BLYP run on La2Se2HF in P-6m2 finished: elastic Debye temperature θ_D = 305.6 K
DFT (r2SCAN) run on RbScTe2 in R-3m finished: elastic Debye temperature θ_D = 209.9 K
DFT (r2SCAN) run on Hf3Zr2In3 in Immm, on the lattice of Hf3Ti2In3 finished: elastic Debye temperature θ_D = 277.5 K
SevenNet-0 (machine-learned potential) run on NiV in No. 51 finished: elastic Debye temperature θ_D = 333.3 K
hybrid DFT (HSE06) run on Rh2V in No. 139 finished: elastic Debye temperature θ_D = 422.8 K
DFT (r2SCAN) run on CsTiS2 in R3m finished: elastic Debye temperature θ_D = 310.1 K
DFT-PBEsol run on GaIn3N3Sb in No. 38 finished: elastic Debye temperature θ_D = 270.3 K
MACE-MPA-0 (machine-learned potential) run on Cd2GeSe4 in I-42m finished: elastic Debye temperature θ_D = 165.7 K
DFT (r2SCAN) run on MoNb11 in No. 65 finished: elastic Debye temperature θ_D = 210.4 K
DFT (r2SCAN) run on BiZrPt16 in No. 12 finished: elastic Debye temperature θ_D = 240.3 K
DFT (r2SCAN) run on Nb8Ni3Ru in C2/m finished: elastic Debye temperature θ_D = 300.6 K
DFT-PBEsol run on CsLaSeTe in R3m finished: elastic Debye temperature θ_D = 175.7 K